Simulation summary

According to HSE06, TiSn2S3Se3 (R3, no. 146) has a calculated minimum direct band gap of 1.289 eV.
According to PET-OMAD-S (machine-learned potential), Ag2Cu2Al (I4mm, no. 107) has a bulk modulus of 121 GPa.
According to HSE06, the (11-20) surface of Ga2AlAs2Sb (P3m1) (8.2 Å film) has a calculated minimum direct band gap of 1.929 eV.
According to PBE, Ni3Fe (I4/mmm, no. 139) has an a of 3.543 Å, a unit-cell parameter c of 7.085 Å, a mass density of 8.663 g/cm^3, a nearest-neighbor distance averaged over all atoms of 2.505 Å and a minimum nearest-neighbour distance of 2.505 Å.
According to SCC-DFTB (tight binding), a (10-10)-oriented surface of 4H-Ag (4.9-Å-thick slab) (remark: doubtful) has a γ_surf of 1.02 J/m². In the lab, Ag (Fm-3m) shows a mean surface energy of 1.14 J/m² (crystal-vapour).
According to HSE06@PBE, a (001)-oriented surface of BaCO3 (Pnma, no. 62) (8.9-Å-thick slab) has a calculated minimum direct band gap of 4.894 eV.
At the PBEsol level, a free-standing 2D crystal of ZnI2 shows an IP of 5.98 eV.
According to PBE+D3(BJ), Au4PbBi (F-43m, no. 216) has an average DOS within approximately ±0.4 eV of the Fermi level of 0.323 states/eV per atom.
According to PET-OMAD-S+D3(BJ) (machine-learned potential), a free-standing 2D crystal of Bi2Te2S (R-3m, no. 166) (layer count 1) has a cleavage energy of 0.67 J/m².
At the r2SCAN level, SiSn (F-43m) shows a polycrystalline shear modulus in the Voigt-Reuss-Hill approximation of 41.65 GPa, an aggregate Young's modulus Y (VRH) of 102.8 GPa, an elastic constant C11 of 104.6 GPa, an elastic constant C12 of 44.20 GPa, an elastic constant C44 of 51.66 GPa and a Poisson's ratio (Hill) of 0.234.
At the r²SCAN+rVV10 level, the Hf_{Nb} defect in K2TaNbO6 (R3m, no. 160) (on 1 of 4 sublattice sites) (remark: doubtful) shows a total spin magnetic moment of the cell of 0.333 μB and a maximum local spin moment of 0.029 μB.
According to LDA, a (010)-oriented surface of TiNb2CN2 (Imm2, no. 44) (8.7-Å-thick slab) has an average DOS within approximately ±0.2 eV of the Fermi level of 0.473 states/eV per atom.